Calculated properties

[MS1] trigonal vanadium(III) chloride (VCl3) [P-31m, #162], Va_Cl^×, 24-atom supercell: net μ_spin per cell = 13 μB, maximum site-projected spin moment = 2.182 μB